Simulation summary

r2SCAN+rVV10 run on orthorhombic Cd4SeS3 [Pmn21], at a temperature of 300 K finished: frequency below which heat is carried (50%) = 29 cm-1, frequency below which heat is carried (90%) = 64 cm-1
HSE06 run on triclinic CrRbCl3 [P-1] finished: electronic permittivity = 2.87, refractive index = 1.69, birefringence = 0.084, reflectance below the gap = 0.066, electronic polarisability = 11.9 Å³ per formula unit
r2SCAN run on cubic Zr4C3N [Pm-3m] finished: nearest neighbours (Zr–C) = 2.34 Å, nearest neighbours (Zr–N) = 2.34 Å
r2SCAN run on trigonal Ho2O2CN2 [P-3m1] finished: rms displacement at 298 K (N, c) = 0.073 Å, rms displacement at 298 K (N, perpendicular to c) = 0.108 Å
HSE06 run on monoclinic AuCsSe3 [C2/c] finished: electronic permittivity = 6.10, refractive index = 2.47, birefringence = 0.407, reflectance below the gap = 0.179, electronic polarisability = 23.3 Å³ per formula unit
r2SCAN run on Ca3InN3 [Cmcm], at 600 K finished: lattice thermal conductivity = 2.7 W/(m K), isotopically pure lattice thermal conductivity = 2.7 W/(m K), lattice thermal conductivity in 100 nm grains = 2.0 W/(m K), lattice thermal diffusivity = 1.2 mm²/s, isochoric heat capacity = 2.32 MJ/(m³ K), heat capacity weighted anharmonic linewidth percent of frequency = 4.9
r2SCAN run on tetragonal Ga5AgS8 [P-42m] finished: refractive indices for light polarised (across c) = 2.372, refractive indices for light polarised (along c) = 2.375
r2SCAN+rVV10 run on orthorhombic Cr2Te2BrCl [Pmm2], at a temperature of 600 K finished: median speed (heat carriers along the best direction) = 1.8 km/s, median lifetime (heat carriers along the best direction) = 8.0 ps
r2SCAN run on NaMgCl3 [R-3] finished: nearest neighbours (Mg–Cl) = 2.49 Å, nearest neighbours (Na–Cl) = 2.72 Å
r2SCAN run on monoclinic Cr2AlAg2S6 [C2/m], at a temperature of 300 K finished: median free path (heat carriers) = 28 nm, median speed (heat carriers) = 3.3 km/s, median lifetime (heat carriers) = 7.3 ps
r2SCAN run on tetragonal MgAgAsO4 [I-4], at a temperature of 300 K finished: frequency below which heat is carried in 100 nm grains (50%) = 44 cm-1, frequency below which heat is carried in 100 nm grains (90%) = 290 cm-1
HSE06 with spin–orbit coupling run on baryte (barium sulfate), conduction electrons finished: Seebeck coefficient at 600 K (doping 1e+18 per cm³) = -491 μV/K, Seebeck coefficient at 600 K (doping 1e+19 per cm³) = -296 μV/K, Seebeck coefficient at 600 K (doping 1e+20 per cm³) = -124 μV/K, Seebeck coefficient at 600 K (doping 1e+21 per cm³) = -64 μV/K
HSE06 run on triclinic BaFe2P2O8 [P1], P 2p3/2 core level finished: binding energy from the valence band top = 132.01 eV
PBEsol with spin–orbit coupling run on orthorhombic Pt2NbTa [Cmmm] finished: superconducting temperature at other mu star (0.10) = 0.23 K, superconducting temperature at other mu star (0.16) = 0.00 K
r2SCAN+U run on Ca3Co2Si4O14 [Cm] finished: switching barrier upper bound = 190 meV/atom
HSE06 run on orthorhombic SrGaO4B [Pccn], B 1s core level finished: binding energy from the valence band top = 188.00 eV